[ωB97M-V/SMD//B3LYP-D4] second TS in the oxidation of the Ge-Se linkage of the GeH2(OH)-SeGeH3 GeSe cluster by H2O2 in aqueous solution, 3 further explicit waters, etchant at 1 mol/L, multistep oxidation; at this point: 2 H transfers: Wiberg bond order (WBO) of the germanium–selenium bond to the leaving group = 0.73, IAO partial charge of the central Ge = 0.87 e, IAO charge q(Se) of the leaving atom = 0.53 e